Computed values

Na₂LiRhH₆ (P-3m1, No. 164), substitutional Ca on the Na site, 1 in 6 / DFT-r2SCAN (remark: doubtful) / total spin magnetic moment of the cell: 0.106 Bohr magnetons / largest local spin magnetic moment μ_spin: 0.011 Bohr magnetons
Na3Ca3AlAs4 (P63mc), P substituting for As (4-fold site), 1 in 16 / DFT-HSE06 / calculated largest Eg near the Fermi energy: 1.654 eV / calculated electronic gap between occupied and empty levels: 1.654 eV
InAl₄PAs₄ (Cm, No. 8) / LAK / orientationally averaged effective hole mass (harmonic average): 0.327 mₑ
Cs₂ThBr₅I (I4mm, No. 107), neutral antisite I on the Br sublattice (5-fold site), 36-atom cell, from the pure elements / r2SCAN-L (remark: doubtful: it includes the strain energy of another functional's geometry) / formation energy E_f: 0.5 eV
BaSrPtSi (R3m) / DFT-r2SCAN / density of states within about 0.2 eV of the Fermi energy: 0.769 states/eV per atom / average electron speed at the Fermi level: 2.945 10⁵ m/s
NbRuP(010) surface (Pnma, No. 62), 7.4 Å film / DFT-r2SCAN / average nearest-neighbor distance: 2.417 angstrom / film thickness (nucleus to nucleus): 5.719 angstrom / minimum distance between any two atoms: 2.275 angstrom
Nb₂Zr₂B₃ (C2/m, No. 12) / optB86b-vdW (remark: doubtful: it includes the strain energy of another functional's geometry) / formation energy: -0.5 eV/atom
CoGa₂ (Fddd, No. 70) / DFT-HSE06 / calculated band gap: 0.0 eV
Cr₁₂Co₃Ru (Fm-3, No. 202) / DFT-r2SCAN / density ρ: 8.254 g/cm3 / average nearest-neighbor distance: 2.268 angstrom / lattice parameter along the a axis: 8.986 angstrom / average nearest-neighbor distance around Ru (CN = 12): 2.557 angstrom / average nearest-neighbor distance around Co (CN = 12): 2.497 angstrom
Y₃Ag₂Al (P-3m1, No. 164), neutral missing Ag atom, 36-atom cell / DFT-r2SCAN / density of states within about 0.4 eV of the Fermi energy: 0.723 states/eV per atom
Sc₂Zn₂Al(100) surface (P4/mbm, No. 127), 6.7 Å film / DFT-r2SCAN / E_vac − EF: 3.3 eV
PNF₂ (Cmc2₁, No. 36), substitutional Ge on the N site, 1 in 8 / PBEsol+D3(BJ) / calculated largest Eg near the Fermi energy: 1.649 eV / calculated electronic gap between occupied and empty levels: 0.755 eV
LiBa₂ReN₄ (P2₁/m, No. 11), substitutional W on the Re site, 25% W / HISS (remark: doubtful) / calculated largest Eg near the Fermi energy: 1.869 eV
YCuO₃(010) surface (Pbcm, No. 57), 18.2 Å film / DFT-r2SCAN / ionization potential (IP): 5.6 eV
AuAsTe (P-1, No. 2) / rev-vdW-DF2 / density of states within about 0.2 eV of the Fermi energy: 0.329 states/eV per atom
pseudobrookite-type Sc₂TiO₅(010) surface, 10.2 Å film / DFT-PBEsol / specific surface energy: 1.1 J m⁻²